Simulation summary

At the r2SCAN+rVV10 level, K2Mg2C3O9 [No. 194] shows a density of 2.74 g/cm³, an energy above competing phases of 53 meV/atom and a cohesive energy of 5.49 eV/atom. According to DFT (r2SCAN), GaCo2Mn5C [No. 107] has a density of 7.07 g/cm³, a cohesive energy of 4.16 eV/atom and a states at Fermi level of 0.337 per eV per atom.